Calculated properties

Compound; Case; Theory; Remark; Result
a-InGaZnO4 (cooling rate 270 K/ps); "O atom (bonded to 3 In and 1 Ga; 3.43 Å from the defect) at interstitial H (charge +1; as a hydroxyl; nearest metals Zn at 2.4 Å, Zn at 2.5 Å, Zn at 2.6 Å, Ga at 2.6 Å and In at 2.6 Å)"; HSE06 on r²SCAN geometries; "such values missed their lab check; a learned potential made the glass"; electric quadrupole coupling constant C_Q of the O-17 nucleus 1.68 MHz
alpha-quartz silica; Au(Si) defect, charge 0, spin 1/2, about C1 symmetry, nucleus: O with 1 Si at 1.65 Å and 1 Au at 1.89 Å, 3.69 Å from the atom with the most spin; HSE06 hybrid DFT; -; "principal component of A(¹⁷O) with the smallest absolute value 40.2 MHz; principal component of A(¹⁷O) with the second-largest magnitude 44.6 MHz; oxygen-17 hyperfine interaction tensor eigenvalue farthest from zero -119 MHz; core contribution to the ¹⁷O Fermi contact term 43.5 MHz"